B3LYP-D4/C-PCM with no outer waters predicts that [Ta(O2)2(OH)(H2O)3] (solvent: water) (distorted dodecahedral, singlet, ligand bound by 4 O; ligand, in any protonation state: peroxide) has a shortest Ta–O_lig distance of 1.982 Å, a longest bond length from Ta to the ligand's O of 2.016 Å, a tantalum–hydroxide bond length of 1.984 Å, a shortest Ta–OH2 bond length of 2.244 Å and a maximum Ta–O distance to coordinated water of 2.290 Å. B3LYP-D4/C-PCM with no outer waters predicts that aqueous [Ta(O2)2(OH)2(H2O)]⁻ (distorted pentagonal bipyramidal, singlet, ligand bound by 4 O; ligand, in any protonation state: peroxide) has a shortest Ta–O_lig distance of 1.994 Å, a longest bond length from Ta to the ligand's O of 2.015 Å, a d_min(Ta–OH) of 1.936 Å, a maximum Ta–OH bond distance of 1.997 Å and a Ta–O(water) bond distance of 2.343 Å.